strontium copper antimonide SrCu2Sb2 (P4/nmm), (110) face, 6.8 Å slab / PBEsol / surface energy γ 0.7 J/m²
MnP-type PtGe (Pnma), (001) surface, 12.2 Å film / SCAN / WF 4.8 eV
In2AlP2Sb (P-3m1), (11-20) face, 7.6 Å slab / r2SCAN / nearest-neighbor distance averaged over all atoms 2.552 Å / film thickness (nucleus to nucleus) 6.680 Å / smallest interatomic separation 2.379 Å
Ba2ZrTaO6 (Fm-3m) / MACE-MPA-0 (machine-learned potential) / volume 15 Å^3/atom
GaAl2PAs2 (P3m1), neutral Li interstitial, 24-atom cell, from the pure elements / WC (remark: doubtful: it includes the strain energy of another functional's geometry) / defect formation energy 0.2 eV
beta-Si3N4 (P6_3/m) / HSE06@PBE / calculated maximum gap around the Fermi energy 5.727 eV / calculated energy gap between occupied and unoccupied states 5.727 eV [experiment: Si3N4 (amorphous): band gap = 5.0 eV (298 K)]
yttrium gallium oxide YGaO3 (R32), neutral antisite gallium on the yttrium sublattice (Ga_Y), 40-atom cell, μ_i = μ_i(pure element) / PBEsol / defect formation energy 3.8 eV
zinc-blende CdS, (110) face, 8.3 Å slab / LDA / E_vac − E_CBM 4.7 eV [experiment: CdS (P63mc): electron affinity = 4.5 eV]
iridium cobalt nickel silicide IrCoNiSi6 (I4mm), (100) face, 3.9 Å slab / PBE / average DOS within approximately ±0.2 eV of the Fermi level 0.428 states/eV per atom
ordered Ga0.25Al0.75As (P-3m1), (11-20) face, 9.3 Å slab / PBEsol / WF 5.2 eV
rock-salt CsCl (Fm-3m), (110) face, 7.3 Å slab / PBEsol+D3(BJ) (remark: doubtful: it includes the strain energy of another functional's geometry) / surface energy γ 0.4 J/m²
W3Mo5N8 (P3m1), O substituting for N (site 5 of 8), 4.17% O / PBEsol / average DOS within approximately ±0.4 eV of the Fermi level 0.413 states/eV per atom
InAl2BP4 (P3m1), neutral Al vacancy (site 2 of 2), 32-atom cell / r2SCAN / mean radial shift ⟨Δr⟩ of the defect's first neighbours (negative if inward) -0.037 Å / maximum displacement of a host atom from its unrelaxed position 0.229 Å
rutile-type CrO2, (001) face, 5.8 Å slab / LDA (remark: doubtful: it includes the strain energy of another functional's geometry) / surface energy γ 1.9 J/m²
ordered Sn1.5Ge0.5SiN4 (Pm), neutral antisite tin on the silicon sublattice (Sn_Si) (site 1 of 2), calculated in a cell of 28 atoms / HSE06@PBE (remark: doubtful) / calculated maximum gap around the Fermi energy 2.243 eV
HfSiO4 (I4_1/amd), (110) face, 7.0 Å slab / SevenNet-0 (machine-learned potential) / surface energy γ 1.2 J/m²
ordered Ta0.5Nb0.5Se4 (P422) / PBE / unit-cell parameter a 5.987 Å / c-axis length 6.473 Å / calculated density 6.482 g/cm^3 / nearest-neighbor distance averaged over all atoms 2.597 Å / smallest interatomic separation 2.574 Å
CdSnSbBi (R3m) / PBEsol / average DOS within approximately ±0.4 eV of the Fermi level 0.209 states/eV per atom
Hf5SiN8 (F-43m), neutral hafnium vacancy (V_Hf) (4-fold site), calculated in a cell of 28 atoms / LDA / total spin magnetic moment of the cell 2 Bohr magnetons / largest atomic spin magnetic moment 0.173 Bohr magnetons
PtSeTe (P3m1) / r2SCAN (remark: doubtful: it includes the strain energy of another functional's geometry) / E_f -0.4 eV atom⁻¹
Y-Cu-Zn compound YCuZn2 (Fm-3m) / PBEsol / E_f -0.2 eV atom⁻¹
rock-salt PbTe (Fm-3m) / HSEsol / calculated band gap 1.1 eV [experiment: band gap = 0.29 eV (bulk)]
marcasite-type NiSb2, neutral interstitial antimony (Sb_i), calculated in a cell of 24 atoms / PBE / maximum displacement of a host atom from its unrelaxed position 2.165 Å
ordered Nb3Al0.5In0.5 (Pm-3) / PBEsol / average DOS within approximately ±0.4 eV of the Fermi level 1.287 states/eV per atom
niobium selenide NbSe2 (P6_3/mmc), nanosheet, 4 monolayers / PBE+D3(BJ) / energy of cleavage 0.7 J/m²
tantalum niobium carbide Ta2Nb2C3 (R3m), (11-20) face, 6.2 Å slab / r2SCAN / average DOS within approximately ±0.2 eV of the Fermi level 0.624 states/eV per atom
Au-Ag-In compound Au3AgIn (P3m1) / PET-MAD-S 1.6 (machine-learned potential) / volume 21 Å^3/atom
V2CB (P4/mmm), (110) face, 8.4 Å slab / PBE / average DOS within approximately ±0.2 eV of the Fermi level 0.435 states/eV per atom
SnSb2Te4 (R-3m), nanosheet, 1 layer thick / optB88-vdW / E_f -0.1 eV atom⁻¹
vanadium tungsten niobium sulfide VW2NbS8 (P3m1), neutral sulfur vacancy (Vac_S) (site 1 of 8), 36-atom cell, μ_i = μ_i(pure element) / PBE (remark: doubtful: it includes the strain energy of another functional's geometry) / defect formation energy 3.1 eV
hexagonal antiperovskite Ba3NSb, (11-20) face, 7.6 Å slab / PBE / surface energy γ 0.4 J/m²
aluminum nitride AlN / PBE+D3(BJ) (remark: doubtful: it includes the strain energy of another functional's geometry) / E_f -1.5 eV atom⁻¹ [experiment: formation enthalpy = -318.4 kJ/mol (wurtzite, 300 K)]